Task: estimate the vdW-DF3-opt2 result for HfMn2P2 (I4/mmm).
Answer: calculated band gap Eg 0.00 eV

Task: estimate the OFR2 result for HfAlIr2 (Fm-3m).
Answer: calculated band gap Eg 0.00 eV

Q: What does r²SCAN+rVV10 give for Ir5Pd (P4/mmm)?
A: The calculated band gap Eg is 0.00 eV.

Q: What does mBEEF give for CeIrAl4Ga2 (P4/mmm) (on the lattice of CeIrAl4Si2)?
A: The calculated band gap Eg is 0.00 eV.